Relaxed structures from a DFT study of F on O's site next to interstitial H in Al2O3 (C2/m); on the O site with 3 Al at a mean 1.83 Å

They can include metastable forms, forms that only their symmetry keeps from distorting, and reference structures, such as a clean host or a free molecule. Many lattices were held, and may come from another functional. Learned potentials proposed many of the starting structures, and made any amorphous part.

A supercell with the defect (76 Al, 1 F, 1 H and 113 O atoms, charge -1, net moment 1 μB), relaxed in HSE06:
191
Lattice="1.3533 11.64 -5.4554 -10.4556 5.82 -5.4297 3.1978 7.275 10.8979" pbc="T T T"
Al -8.462 14.539 -9.269
Al -8.448 17.448 -9.272
O -8.06 14.546 -7.566
O -8.058 17.471 -7.566
O -8.055 11.638 -7.536
Al -5.219 13.085 -7.035
Al -5.224 16 -7.036
O -4.289 14.542 -6.767
O -4.287 11.628 -6.744
Al -2.455 14.544 -6.462
Al -8.344 10.181 -6.41
Al -8.345 13.102 -6.409
Al -8.351 16.005 -6.433
O -6.515 10.181 -5.783
O -0.614 11.631 -5.818
O -6.507 13.097 -5.793
O -6.543 15.991 -5.823
O -6.549 18.93 -5.821
O -8.495 8.717 -5.053
O -2.607 10.185 -5.076
O -8.498 11.64 -5.052
O -2.593 13.093 -5.076
O -8.504 14.54 -5.071
O -2.543 15.951 -5.148
Al -0.776 10.177 -4.46
Al -0.77 13.071 -4.453
Al -6.673 5.807 -4.43
Al -6.668 8.726 -4.424
Al -6.662 11.65 -4.43
Al -6.632 14.577 -4.433
Al -6.723 17.46 -4.43
Al -6.634 20.34 -4.439
O -4.967 17.453 -4.17
O -4.827 8.742 -4.116
O 1.065 10.178 -4.131
O -4.819 11.676 -4.113
O 1.075 13.083 -4.136
O -4.785 14.639 -4.101
Al -3.899 7.278 -3.842
Al -3.899 10.209 -3.83
Al -3.894 13.157 -3.821
Al -3.801 16.159 -3.786
Al -3.809 18.757 -3.78
H -2.823 17.467 -3.488
O -6.977 4.358 -3.294
O -6.978 7.269 -3.291
O -1.076 8.724 -3.335
O -6.972 10.188 -3.3
O -1.076 11.634 -3.317
O -6.956 13.107 -3.307
O -1.055 14.565 -3.343
O -7.041 15.995 -3.299
O -7.035 18.921 -3.292
O -6.962 21.797 -3.302
O -3.475 4.36 -2.147
O -3.478 7.271 -2.15
O -3.495 10.19 -2.129
O -3.5 13.09 -2.109
O -3.544 15.954 -2.027
O -3.676 18.948 -2.016
Al -0.653 5.819 -1.637
Al -6.58 7.267 -1.576
Al -0.641 8.744 -1.645
Al -6.587 10.177 -1.59
Al -0.672 11.665 -1.61
Al -6.578 13.082 -1.597
Al -0.699 14.608 -1.611
Al -6.604 15.985 -1.6
Al -6.565 18.911 -1.6
Al -6.594 21.827 -1.592
Al -0.756 17.614 -1.511
O 0.269 4.361 -1.325
O -5.632 5.814 -1.314
O 0.265 7.277 -1.327
O -5.644 8.727 -1.325
O 0.269 10.206 -1.338
O -5.648 11.63 -1.307
O 0.24 13.136 -1.334
O -5.672 14.534 -1.282
O 0.2 16.096 -1.341
O -5.684 17.433 -1.272
O -5.689 20.387 -1.252
Al -3.789 5.817 -1.006
Al -3.807 8.73 -1.007
Al -3.807 11.634 -0.983
Al 2.086 13.114 -1
Al -3.828 14.532 -0.946
Al -3.834 17.448 -0.944
Al -3.839 20.374 -0.938
O -1.932 2.868 -0.401
O -1.937 5.818 -0.379
O -1.934 8.756 -0.42
O -1.961 11.642 -0.362
O -7.865 10.165 -0.338
O -7.856 13.07 -0.335
O -1.971 14.535 -0.337
O -2.017 17.416 -0.239
O -3.901 7.318 0.306
O -3.949 10.187 0.364
O 1.932 11.646 0.356
O -3.961 13.078 0.39
O 1.933 14.559 0.356
O -3.98 15.972 0.439
O -3.973 21.831 0.394
O -3.982 18.906 0.452
Al -2.06 4.259 0.859
Al -2.075 7.375 0.868
Al -2.107 10.215 0.984
Al -8.012 11.606 1.026
Al -2.116 13.098 1.007
Al -2.144 15.998 1.045
Al -2.159 18.902 1.047
O -0.248 4.342 1.28
O -0.268 7.273 1.317
O -6.138 8.637 1.342
O -0.261 10.179 1.31
O -6.17 11.591 1.349
O -0.274 13.087 1.33
O -0.284 15.994 1.346
O -0.295 18.899 1.344
O -6.192 14.518 1.365
O -6.203 17.443 1.368
O -6.204 20.359 1.362
Al 0.667 2.891 1.615
Al 0.664 5.808 1.62
Al 0.679 8.73 1.622
Al -5.239 10.112 1.629
Al 0.657 11.634 1.619
Al -5.252 13.058 1.637
Al 0.66 14.543 1.615
Al 0.654 17.449 1.613
Al -5.271 15.984 1.653
Al -5.276 18.9 1.662
F -2.131 5.725 2.035
O -2.399 8.749 2.059
O -2.419 11.638 2.138
O -2.427 14.53 2.162
O -2.449 17.447 2.199
O -2.439 20.368 2.169
O 1.026 2.929 3.323
O 1.103 5.8 3.316
O 1.114 8.719 3.319
O -4.853 10.17 3.346
O 1.032 11.611 3.329
O -4.843 13.079 3.342
O 1.044 14.534 3.326
O 1.054 17.449 3.324
O 1.049 20.357 3.312
O -4.857 15.995 3.356
Al -2.112 8.577 3.808
Al -2.026 11.571 3.85
Al -2.02 14.513 3.863
Al -2.019 17.442 3.882
O -1.133 10.085 4.113
O -1.1 13.047 4.143
O -0.952 7.279 4.202
O -7 11.634 4.155
O -6.982 14.531 4.151
O -1.094 15.978 4.154
Al 0.718 4.377 4.469
Al 0.816 7.263 4.462
Al 0.714 10.144 4.456
Al -5.151 11.623 4.471
Al 0.744 13.07 4.453
Al -5.142 14.533 4.48
Al 0.744 15.991 4.456
Al 0.748 18.909 4.458
O -3.352 8.737 5.147
O 2.572 10.171 5.091
O -3.323 11.627 5.101
O 2.575 13.082 5.076
O -3.316 14.538 5.106
O 2.567 16.007 5.079
O 0.615 5.79 5.842
O 0.618 8.725 5.842
O 0.584 11.622 5.814
O -5.307 13.087 5.842
O 0.591 14.539 5.815
Al 2.423 11.621 6.425
Al 2.422 14.535 6.429
Al 2.431 8.717 6.451
Al -3.476 10.167 6.463
O -1.633 10.179 6.785
O -1.636 13.095 6.778
Al -0.705 8.716 7.053
Al -0.703 11.636 7.057
O 2.129 7.252 7.587
O 2.129 10.172 7.579
O 2.118 13.082 7.568
Al 2.527 7.266 9.291
Al 2.563 10.169 9.265
